- trigonal Cd2B [P-3m1]: PBEsol volume per atom 15.8 Å³/atom
- LaTaGe [P4/nmm]: PBEsol B0 81 GPa
- InAlPAs [Pmm2]: HSE06 calculated bandgap energy 1.84 eV
- BaPtIn3 [I4mm]: BLYP (remark: without LO-TO splitting) highest-frequency Γ mode without LO–TO splitting 140 cm⁻¹